Calculated properties

crystal & symmetry & system & functional & remark & formation energy [eV/atom] \\
\hline
V$_2$NiMnO$_7$ & #5 & - & r²SCAN+rVV10 & not the ground state; doubtful: it includes the strain energy of another functional's geometry & -2.3 \\
TiHf$_3$Pb$_4$O$_{12}$ & #6 & - & r2SCAN & - & -2.7 \\
Sn$_4$Pb$_4$Se$_2$Te$_5$S & #12 & - & LDA & doubtful: it includes the strain energy of another functional's geometry & -0.3 \\
2H-MoSSe & #186 & - & rev-vdW-DF2 & - & -0.9 \\
Rb$_2$IBrF$_2$ & #63 & - & r2SCAN & - & -2.0 \\
Al$_2$GaPSb$_2$ & #44 & - & r²SCAN+SOC & doubtful: it includes the strain energy of another functional's geometry & -0.3 \\
MoTaSe$_4$ & #12 & - & LDA & doubtful: it includes the strain energy of another functional's geometry & -0.7 \\
Ga$_3$Fe$_2$ & #164 & - & HSE06 & doubtful: it includes the strain energy of another functional's geometry & -0.1 \\
Fe5W3B8 & C2 & - & OFR2 & doubtful: it includes the strain energy of another functional's geometry & -0.3 \\
HgCs & #2 & - & PBEsol & - & -0.2 \\
Hf$_3$SiO$_8$ & #71 & - & r2SCAN & - & -3.5 \\
GaZr$_3$Hf$_3$Sb$_2$ & #189 & - & rev-vdW-DF2 & doubtful: it includes the strain energy of another functional's geometry & -0.6 \\
IrRu$_5$Ti$_6$ & #71 & - & HSE06 & doubtful: it includes the strain energy of another functional's geometry & -1.0 \\
Mg4Pt5Cu & P4/mmm & - & N12 & doubtful: it includes the strain energy of another functional's geometry & -0.7 \\
Au$_2$C$_3$Se$_3$ & #2 & - & PBEsol+D3(BJ) & doubtful: it includes the strain energy of another functional's geometry & 0.5 \\
Sn$_2$VBaF$_8$ & #2 & - & vdW-DF2 & doubtful: it includes the strain energy of another functional's geometry & -3.1 \\
Sr2Bi2O5 & Pnma & - & PBEsol & - & -2.0 \\
InBi4Te7 & P-3m1 & - & rev-vdW-DF2 & doubtful: it includes the strain energy of another functional's geometry & -0.2 \\
HfS$_2$Cl$_2$ & #12 & isolated sheet, 1-layer & SevenNet-0 (machine-learned potential) & doubtful: it includes the strain energy of another functional's geometry & -1.4 \\
Zn$_3$Mg$_4$ & #176 & - & MACE-MPA-0 (machine-learned potential) & - & 0.0 \\
SnTiSe$_2$Te$_2$ & #10 & - & HSE06+D3(BJ) & doubtful: it includes the strain energy of another functional's geometry & -0.6 \\
Zn$_2$AgLa & #225 & - & r²SCAN+SOC & - & -0.3 \\
GaAl$_3$Pt$_{12}$ & #111 & - & r2SCAN & - & -0.7 \\
Ga$_2$Zn$_2$Au$_2$Ca & #166 & - & PBEsol & - & -0.4 \\